3C-SiC (F-43m), Nb on C's site, charge +1, Nb relaxed off the site, no free-carrier scattering / HSE06 (partly with r²SCAN force constants) + T-matrix and Boltzmann transport (remark: the same calculation in r2SCAN missed its lab check on dopants that give free carriers; the defect's scattering is probably a little low; may not be converged in the phonon mesh; rough, as it's largely extrapolated to long waves; from a small supercell, whose images affect the defect strongly) / κ_lat(300 K) at a defect concentration of 1×10²¹ cm⁻³: 57.2 W/(m·K)